HSE06 with spin–orbit coupling run on In0.3125Ga0.6875As0.75Sb0.25/Al0.125Ga0.875As0.375Sb0.625 interface, pseudomorphic on InP(001) finished: conduction band discontinuity ΔE_c (positive if higher in Al0.125Ga0.875As0.375Sb0.625) = 0.538 eV, valence band discontinuity ΔE_v (positive if higher in In0.3125Ga0.6875As0.75Sb0.25) = -0.205 eV, computed energy gap of In0.3125Ga0.6875As0.75Sb0.25 = 0.495 eV, computed energy gap of Al0.125Ga0.875As0.375Sb0.625 = 0.828 eV
r²SCAN run on InAlAs2(001)/MoB interface finished: interface energy = 2.10 J/m²
r2SCAN+rVV10 with HSE06 band edges run on Pca21 CoAsS(120) on C2/m AlWO4(20-1) finished: valence band discontinuity ΔE_v (positive if higher in CoAsS) = 0.75 eV, conduction band discontinuity ΔE_c (positive if higher in CoAsS) = 0.20 eV
r²SCAN run on crystalline Ta3TiN4 on top of amorphous HfO2, interfacial oxygen 4.5 nm⁻² (remark: a learned potential made the glass; this method failed its lab check) finished: eWF = 4.508 eV
r2SCAN+rVV10 run on La(0001) (P63/mmc)/Pt2Ge(10-11) (P-62m) interface finished: ideal work of separation = 3.80 J/m², minimum atom–atom distance between film and substrate = 2.77 angstrom, ΔΦ (La relative to Pt2Ge) = -1.79 eV
r2SCAN+rVV10 run on RuO2(100) (P42/mnm)/AlP(110) (F-43m) interface (remark: this method failed a lab check: work of separation) finished: ideal work of separation = 2.11 J/m²
r2SCAN with HSE06 band edges run on diamond(110)/Zr2Cu interface (remark: this method failed its lab check) finished: Schottky barrier height for electrons = 4.27 eV, Schottky barrier height for holes = 1.03 eV
r2SCAN+rVV10 run on interface between TiAl(101) and rhombohedral perovskite-type LaAlO3(10−14) finished: interface spacing = 1.41 angstrom